a-SiO₂ with 4.1 OH/nm², reaction O-H* + O-GeI3* → (O)2GeI2* + HI (later ligand exchange; following O-H* + GeI4 → O-GeI3* + HI; the grafted Ge is bonded to one O of the surface), 1.45 nm² supercell
functional: r²SCAN+rVV10
remark: one patch of a glass that a learned potential made
zero-point correction to the activation barrier: -0.05 eV
change in the reaction energy on including ZPE, with the products fully separated: -0.15 eV

clean buckled-dimer Ge(100)-p(2×2), reaction Ti(NMe2)4 → Ti(NMe2)3* + NMe2* (dissociative adsorption), 1.28 nm² supercell
functional: r²SCAN+rVV10
remark: a more strongly bound state lies off this path; the saddle covers only a later part of the step
zero-point energy correction to the activation energy from the adsorbed state: 0.00 eV

Si₃N₄ (amorphous, surface F: 4.3 nm⁻², surface NH: 4.3 nm⁻²), etch step H(g) → H (on the site's neighbour N), with none of the surface's bonds parted (the first reaction of H• near the Si-N back bond (to *NH) of (*N)2(*NH)SiF), near the site: one N that starts bonded to H at 1.01, Si at 1.69 and Si at 1.71 Å, 1.16 nm² cell
functional: r²SCAN+rVV10
remark: one patch of a glass that a learned potential made; one site of one small amorphous model; the surface is metastable, as it has a lower form
ZPE correction to the activation energy from the adsorbed state: 0.04 eV
zero-point energy correction to the TS energy with respect to the isolated reactants: 0.09 eV
vibrational zero-point correction to ΔE_ads of the unreacted molecule: 0.04 eV

mono-H-terminated Si(100)-(2×1) (one H bonded to each dimer atom), etch step (*Si)2(*SiH)SiF + HF(g) + HF(g) → (*Si)2SiF2 + *SiH2 + HF(g) (HF breaking the Si-Si dimer bond, with a second HF as the proton's relay), 1.18 nm² supercell
functional: r²SCAN+rVV10
remark: other bonds change too
zero-point correction to the activation barrier from the adsorbed state: -0.12 eV
ZPE correction to the transition-state energy (vs. separated reactants): 0.03 eV